Crystal	Symmetry	Case	Functional	Result
Sc₄TiN₅(101) slab	#139	a half layer of N termination above Sc, N, Sc, N and Ti	r²SCAN	electron work function 3.1 eV
Mg₆Ga₂N(110) slab	#225	a half layer of Mg termination above Mg₂Ga₂N	r²SCAN	E_surf 1.0 J/m2